First-principles data

At the vdW-DF-C09 level, a neutral hafnium interstitial in ordered Hf$_{0.5}$Ti$_{0.5}$Si in #11 (32-atom supercell, referenced to the pure elements) (remark: doubtful: it includes the strain energy of another functional's geometry) shows a defect formation energy of 4.38 eV.
At the revPBE level, a neutral vacant oxygen site (site 4 of 6) in CdZn$_{2}$O$_{3}$ in #156 (36-atom supercell, referenced to the pure elements) (remark: doubtful: it includes the strain energy of another functional's geometry) shows a defect formation energy of 3.13 eV.
At the PBEsol level, a neutral vacant selenium site (site 2 of 2) in ordered PbSe$_{0.75}$Te$_{0.25}$ in #166 (32-atom supercell, referenced to the pure elements) shows a defect formation energy of 2.26 eV.
At the PET-OMat-S (machine-learned potential) level, a neutral vacant silver site (site 2 of 2) in ordered AgAl$_{0.5}$Ga$_{0.5}$Te$_{2}$ in #82 (32-atom supercell, referenced to the pure elements) shows a defect formation energy of 0.41 eV.
According to LDA, a neutral vacant sulfur site in alpha-anhydrous magnesium sulfate (36-atom supercell, referenced to the pure elements) (remark: doubtful: it includes the strain energy of another functional's geometry) has a defect formation energy of 9.51 eV.
According to PBE, a neutral vacant carbon site in HfWCN in #156 (36-atom supercell, referenced to the pure elements) has a defect formation energy of 2.29 eV.
At the LDA level, a neutral oxygen interstitial in ordered Hf$_{0.75}$Zr$_{0.25}$O$_{2}$ in #121 (24-atom supercell, referenced to the pure elements) (remark: doubtful: it includes the strain energy of another functional's geometry) shows a defect formation energy of 1.20 eV.
According to rev-vdW-DF2, a neutral molybdenum-on-niobium antisite in MoNbSe$_{4}$ in #187 (24-atom supercell, referenced to the pure elements) has a defect formation energy of 0.52 eV.
According to PET-OMat-S (machine-learned potential), a neutral vacant germanium site (site 1 of 4) in ordered Ge$_{0.4}$Si$_{0.6}$ in #160 (40-atom simulation cell, Ge-rich chemical potentials) has a defect formation energy of 3.31 eV.
According to LDA, a neutral C interstitial in ZnCdC2O6 in R-3 (40-atom cell, from the pure elements) has a defect formation energy of 4.83 eV.
At the PBE level, a neutral Ni-on-Si antisite (next to 2 Ir, 4 Ni and 6 Si) in IrNiSi2 in Pmm2 (32-atom cell, from the pure elements) (remark: doubtful: it includes the strain energy of another functional's geometry) shows a defect formation energy of 1.11 eV.
According to LDA, a neutral H interstitial in CdO in F-43m (32-atom cell, O-rich) (remark: doubtful: it includes the strain energy of another functional's geometry) has a defect formation energy of -1.13 eV.
At the PBEsol level, a neutral vacant germanium site in GeSi$_{2}$O$_{6}$ in #5 (36-atom supercell, referenced to the pure elements) shows a defect formation energy of 12.96 eV.
At the SevenNet-0 (machine-learned potential) level, a neutral vacant cobalt site in Co$_{2}$HfSi$_{2}$ in #139 (biaxially strained by -1.5% in the (001) plane (ordered-cell indices), supercell of 25 atoms, chemical potentials of the pure elements) shows a defect formation energy of 1.00 eV.
At the MACE-MPA-0+D3(BJ) (machine-learned potential) level, a neutral Al vacancy (4-fold site) in Al2CTe in R3m (28-atom cell, from the pure elements) shows a defect formation energy of 1.64 eV.
According to vdW-DF2, a neutral H interstitial in Pt in Fm-3m (27-atom cell, from the pure elements) (remark: doubtful: it includes the strain energy of another functional's geometry) has a defect formation energy of 1.37 eV.
At the MACE-MPA-0 (machine-learned potential) level, a neutral vacant aluminum site in ordered Ga$_{0.5}$Al$_{0.5}$N in #21 (in-plane biaxial strain of -1.5%, (110) orientation (pseudocubic {100}), 32-atom simulation cell, elemental phases as reference) shows a defect formation energy of 8.52 eV.
At the PBE level, a neutral O vacancy (4-fold site) in CdZnSn2O6 in R3 (40-atom cell, from the pure elements) (remark: doubtful: it includes the strain energy of another functional's geometry) shows a defect formation energy of 2.93 eV.
At the MACE-MPA-0 (machine-learned potential) level, neutral hydrogen in an interstitial position in ordered Mg$_{0.5}$Zn$_{0.5}$O in #166 (28-atom supercell, referenced to the pure elements) shows a defect formation energy of 1.61 eV.
According to PBEsol, a neutral Os-on-As antisite in LaOs4As12 in Im-3 (34-atom cell, from the pure elements) has a defect formation energy of 2.66 eV.
At the r²SCAN level, neutral argon in an interstitial position in ordered Ge$_{0.5}$Si$_{2.5}$N$_{4}$ in #6 (28-atom supercell, referenced to the pure elements) shows a defect formation energy of 3.29 eV.
At the PBEsol level, neutral nitrogen in an interstitial position in PdNiSi$_{2}$ in #31 (32-atom supercell, referenced to the pure elements) shows a defect formation energy of 1.53 eV.
According to PBE, a neutral scandium-on-cadmium antisite in ordered Mg$_{0.5}$Cd$_{0.5}$Sc$_{2}$Al in #166 (32-atom supercell, referenced to the pure elements) (remark: doubtful: it includes the strain energy of another functional's geometry) has a defect formation energy of 1.12 eV.
According to LDA, neutral oxygen in an interstitial position in CsFeS$_{2}$ in #44 (32-atom supercell, referenced to the pure elements) (remark: doubtful: it includes the strain energy of another functional's geometry) has a defect formation energy of -1.25 eV.